wurtzite MgS(11-20) surface, t_film = 10.1 Å; HSE; theoretical energy band gap: 4.51 eV
tetragonal ScCuOS [#129]; GGA-PBEsol; θD from the mean sound velocity: 377.7 K
rhombohedral Lu2C3N6 [#155], Ge_{N}, substituted fraction x = 1/18; MACE-MPA-0 (machine-learned potential); ΔE_sub: 3.49 eV
orthorhombic Ag2CdGeSe2Te2(110) surface [#42], t_film = 6.1 Å; DFT-LDA; theoretical direct band gap: 0.886 eV